Simulation summary

Task: estimate the DFT-r2SCAN result for the recoil ejection of GeF from the surface of HF/Ge(100) at a coverage of 3.1 HF per nm² (starting from the clean p(2×2) buckled-dimer surface) (T = 0 K, supercell area 1.28 nm², outward normal recoil of the whole GeF species, with its Ge atom 1.66 Å deeper than the topmost atom and 3 Ge–Ge bonds to the surface) (remark: Bader's method divides the host's own bonds unreliably).
Answer: Bader charge on the kicked Ge atom before the kick 0.62 e and average QTAIM charge of the Ge atoms directly bonded to it before the impulse 0.09 e